DFT results

[LDA (SIESTA, unrelaxed, basis: double-ζ polarised, mesh ang: 28, reach ang: 12, transmission mesh ang: 130)] Σ5(210) boundary in a bicrystal of molybdenum: GB resistance-area product (RA) = 0.8 fΩ m²
[HSE06 + SOC] substitutional S on Si site 1, coordinated by 2 Ti and 2 Si, on the film side of the interface between Si and amorphous Ti0.50Si0.50 (wide sample 9): segregation energy E_seg from the bulk = -2.34 eV, change in electron Schottky barrier height = -0.127 eV
[r2SCAN meta-GGA] B substituting for Si in plane 4 (site 1, 4 Si neighbors) at the a-Co0.50Si0.50/Si interface, sample 3: ΔV (doped − undoped) = -10.4 Å³, energy left over after taking out the dopant atom = -0.021 eV, absolute residual volume change after dopant removal = 0.81 Å³
[r2SCAN (our DFT code, unrelaxed)] P substituting for Si in plane 3 (site 1, 4 Si neighbors) at the a-Ti0.33Si0.67/Si interface, sample 4: segregation energy E_seg from the bulk = -0.55 eV, change in electron Schottky barrier height = -0.780 eV
[BEEF-vdW (Quantum ESPRESSO, free layers: 3, k points: 12, layers: 7)] oxygen on a monolayer of Pt on Pt on Zn(0001) at +4% strain: E_ad of O at 1/4 ML coverage = -0.87 eV
[r2SCAN meta-GGA] W Σ7(123) GB + B_i (site 1): GB segregation energy E_seg per defect = -3.48 eV, grain-boundary energy γ_GB = -0.43 J m-2, excess volume ΔV/A = 0.503 Å
[the mean of r2SCAN and BEEF-vdW] oxygen on a monolayer of Ru on Pd on Ru(0001) at +2% strain: E_ad of O at 1/4 ML coverage = -3.29 eV, ν_⊥(O) at 1/4 ML = 435 cm⁻¹, energy change on swapping the surface and subsurface layers under oxygen = 0.057 eV per atom
[r2SCAN meta-GGA] Cu Σ5(100) twist GB with interstitial C (site 1) and substitutional S (compressed site): GB segregation energy E_seg per defect = -0.67 eV, excess volume ΔV/A = 0.864 Å
[the mean of r2SCAN and BEEF-vdW] monolayer Co/Cu(111) surface with adsorbed oxygen: E_ad of O at 1/4 ML coverage = -2.97 eV, differential E_ad of O (θ from 1/4 to 1/2 ML) = -2.03 eV, adsorption energy of oxygen on increasing the coverage from 1/2 to 1 ML = -1.64 eV, adsorbate-induced work function change at 1/4 ML = 0.18 eV, ν_⊥(O) at 1/4 ML = 463 cm⁻¹, energy change on swapping the surface and subsurface layers under oxygen = 0.57 eV per atom
[r2SCAN (VASP, on a learned potential's structure)] B migration along Si²⁺-O-Si⁴⁺ at the Si(001)/SiO2 interface in charge state +1 (model B, across site 22, Si-O-Si angle 151°): E_mig = 1.80 eV
[a tunnelling model on HSE06 + SOC] substitutional B on the Ge site coordinated by 1 Ti and 4 Ge (site 1) in an amorphous Ti0.33(Si,Ge)0.67 contact layer on Si0.5Ge0.5 (sample 2): log10(contact resistivity in ohm-cm²) = -9.13
[HSE06 + SOC] boron incorporated in the film on the silicon site surrounded by 7 titanium and 2 silicon atoms (site 11) in sample 7 of silicon contacted with amorphous Ti0.50Si0.50: segregation energy E_seg from the bulk = -0.6 eV, change in electron Schottky barrier height = 0.000 eV